DFT results

- Hf2TiVO8 in C222: LDA (remark: doubtful: it includes the strain energy of another functional's geometry) enthalpy of mixing ΔH_mix from the C222 end members Ti₃VO₈ and Hf₃VO₈ 13.31 meV per atom